Calculated properties

[DFT-r2SCAN] ordered Al0.5Ga0.5N (#156), P3m1 order with 12% unlike pairs: total energy with respect to the P3m1 configuration with 25% unlike-atom pairs = -0.575 meV atom⁻¹
[PET-OMat-S (machine-learned potential)] ordered Cd0.625Hg0.375S (#156), P3m1 order with 38% unlike pairs: total energy with respect to the P3m1 configuration with 25% unlike-atom pairs = 0.381 meV atom⁻¹